| crystal | case | theory | tantalum–germanium separation for the 5th to 6th nearest Ge atoms in the combined coordination environment of Ta and its original site [Å] | Ta–Ge stretching force constant for the 5th to 6th nearest Ge among the neighbors of Ta and of its initial site [eV/Å²] | tantalum–germanium separation for the 7th to 8th nearest Ge atoms in the combined coordination environment of Ta and its original site [Å] | Ta–Ge stretching force constant for the 7th to 8th nearest Ge among the neighbors of Ta and of its initial site [eV/Å²] | distance r(Ta–Ge) to the 9th nearest Ge (counting atoms neighbouring Ta or its site before relaxation) [Å] | k_stretch(Ta–Ge) for the 9th closest Ge to Ta among those adjacent to it or to its initial site [eV/Å²] |
|---|---|---|---|---|---|---|---|---|
| germanium-I | Ta(Ge), net charge +1, off-centre Ta in the optimised geometry, akin to an interstitial with an adjacent vacancy | r2SCAN | 2.67 | 5.0 | 3.06 | 1.4 | 3.09 | 1.2 |